Computed values

wurtzite-type AlN with zinc substituted on 8.33% and hafnium on 8.33% of the cation sites, (0001) film at +3% biaxial strain, one quasi-random Al40Zn4Hf4N48 cell, single domain by DFT (r2SCAN) (remark: not checked against measurements) => e33 2.44 C/m2, e31 -0.45 C/m2, e15 -0.10 C/m2, piezoelectric stress constant e31,f of a clamped thin film -1.56 C/m2
wurtzite-type AlN with magnesium substituted on 8.33% and titanium on 8.33% of the cation sites, (0001) film at +1% biaxial strain, one quasi-random Al40Mg4Ti4N48 cell, single domain by DFT-PBEsol (remark: not checked against measurements) => e33 2.20 C/m2, e31 -0.59 C/m2, e15 -0.23 C/m2, piezoelectric stress constant e31,f of a clamped thin film -1.57 C/m2
wurtzite-type AlN with lithium substituted on 16.7% and tantalum on 16.7% of the cation sites, stress-free, one quasi-random Al32Li8Ta8N48 cell, single domain by r2SCAN+rVV10 (remark: not checked against measurements; functionals disagree widely) => e33 3.46 C/m2
ZnO (wurtzite), Ga content 8.33% of cation sites, compensating cation vacancies 4.17% of cation sites, stress-free, one quasi-random Zn42Ga4O48 cell, single domain by DFT-PBEsol (remark: not checked against measurements; the gap is narrow, which makes responses unsure) => e33 1.23 C/m2, e31 -0.62 C/m2, e15 -0.46 C/m2, piezoelectric stress constant e31,f of a clamped thin film -1.22 C/m2
wurtzite-type AlN with zinc substituted on 25% and titanium on 25% of the cation sites, stress-free, one quasi-random Al24Zn12Ti12N48 cell, single domain by DFT-PBEsol (remark: not checked against measurements) => e33 1.67 C/m2, e31 -0.52 C/m2, e15 -0.23 C/m2, piezoelectric stress constant e31,f of a clamped thin film -1.36 C/m2
Dy-substituted wurtzite AlN (8.33% cation-site substitution), stress-free, one quasi-random Al44Dy4N48 cell, single domain by hybrid DFT (HSE06) (remark: not checked against measurements) => e33 1.68 C/m2, e31 -0.65 C/m2, e15 -0.33 C/m2, piezoelectric stress constant e31,f of a clamped thin film -1.25 C/m2
Hf0.5Zr0.5O2:Yb (Pca2₁, 12.5% cation-site substitution, 3.12% of O sites vacant for charge balance), stress-free, one quasi-random Hf14Zr14Yb4O62 cell, single domain, axis 1 the long one and 3 along the polarization as counted from fluorite by DFT (LDA) (remark: not checked against measurements; functionals disagree widely) => e33 -0.72 C/m2
wurtzite-type AlN with zinc substituted on 8.33% and hafnium on 8.33% of the cation sites, stress-free, one quasi-random Al40Zn4Hf4N48 cell, single domain by DFT (r2SCAN) (remark: not checked against measurements) => e33 1.69 C/m2, e31 -0.64 C/m2, e15 -0.29 C/m2, piezoelectric stress constant e31,f of a clamped thin film -1.23 C/m2